Compound & Case & Theory & Remark & Result \\
\hline
($\bar{1}$11) facet of monoclinic HfO$_{2}$ bearing 2.3 terminal and 2.3 bridging hydroxyl (OH) groups per square nanometer & reaction O-H* + Hf(NMe2)4 → O-Hf(NMe2)3* + HNMe2 (Hf(NMe2)4 = tetrakis(dimethylamido)hafnium) at a full inhibitor layer of (dimethylamino)trimethylsilane (bound by SiMe3(NMe2) + H* → SiC3H9* + C2H7N; 3.1 per nm²), 1.31 nm² cell & ωB97M-V//r²SCAN+rVV10 & not checked against measurements; from a constrained structure, not a true saddle & transition-state energy relative to the separated reactants 3.64 eV; energy barrier with respect to the adsorbed state 4.41 eV; E$_{TS}$(inhibited) − E$_{TS}$(uninhibited), each at its best site 6.68 eV \\
clean Ru(0001) & reaction Ru(tmm)(CO)3 → C7H5O3Ru* + H* (by C-H scission; Ru(tmm)(CO)3 = tricarbonyl(trimethylenemethane)ruthenium) at a full inhibitor layer of p-toluidine (bound by toluidine → C7H8N* + ½ H2; 1.9 per nm²), 1.57 nm² cell, gas at 10 Pa & transition-state theory on r²SCAN+rVV10 & not checked against measurements; the inhibitors move aside, over an unknown barrier; with estimated vibrations & Arrhenius activation energy of the surface reaction starting from the adsorbed state at 250 °C 1.18 eV; log10 of the first-order pre-exponential factor for reaction of the adsorbed species in s⁻¹ at 250 °C 12.5; base-10 logarithm of the unimolecular rate constant from the adsorbed state in s⁻¹ at 250 °C 1.1; log10 of the fraction of impinging molecules that react at 250 °C -11.8 \\
OH-terminated amorphous SiO$_{2}$ (4.1 OH nm⁻²) & bis(N,N'-diisopropylacetamidinato)cobalt adsorbed, 1.45 nm² cell & r²SCAN+rVV10 & one patch of a glass that a learned potential made; the slab has a lower form & closest N···H contact, N of the molecule to H of the surface 1.67 Å; adsorption-induced elongation of the molecule's longest-stretched Co-N bond 3 %; Bader net charge of the adsorbate 0.11 e \\
clean TiN(100) surface & reaction Ru(tmm)(CO)3 → Ru(tmm)(CO)2* + CO* (Ru(tmm)(CO)3 = tricarbonyl(trimethylenemethane)ruthenium) at a full inhibitor layer of iodoethane (bound by EtI → C2H5* + I*; 1.7 per nm²), 1.78 nm² cell, gas at 10 Pa & transition-state theory on optB88-vdW//r²SCAN+rVV10 & not checked against measurements; an unconfirmed saddle; its electronic state is in doubt; with estimated vibrations & Arrhenius activation energy of the surface reaction starting from the adsorbed state at 250 °C 1.12 eV; base-10 logarithm of the unimolecular rate constant from the adsorbed state in s⁻¹ at 250 °C 2.3; log10(forward TOF / s⁻¹) at 250 °C, without the back reaction 0.3 \\
clean W(110) & reaction [C4H9S]* + W(CO)6 → [C4H9S]W(CO)5* + CO at a full inhibitor layer of butanethiol (bound by BuSH → C4H9S* + ½ H2; 6.1 per nm²), 1.48 nm² cell, gas at 10 Pa & transition-state theory on r²SCAN+rVV10 & not checked against measurements; a higher saddle may lie on the way; from a constrained structure, not a true saddle; other bonds change too; the true top may be higher; with estimated vibrations & log10(r$_{net}$ / s⁻¹) per site at 150 °C, competing reactions neglected -33.3; log10(r$_{net}$ / s⁻¹) per site at 250 °C, competing reactions neglected -27.7; log10(r$_{net}$ / s⁻¹) per site at 350 °C, competing reactions neglected -23.8 \\
clean Cu(110) & tricarbonyl(trimethylenemethane)ruthenium adsorbed on a full inhibitor layer of aniline (bound by aniline → C6H6N* + ½ H2; 3.7 per nm²), 1.08 nm² cell & transition-state theory on r²SCAN+rVV10 & not checked against measurements; with estimated vibrations & Arrhenius activation energy E$_{a}$,des for desorption of the intact molecule, T = 250 °C 0.54 eV; log10 of the prefactor of molecular desorption in s⁻¹ at 250 °C 17.6; log10(k$_{des}$/s⁻¹) for molecular desorption at 150 °C 11.1; log10(k$_{des}$/s⁻¹) for molecular desorption at 250 °C 12.4 \\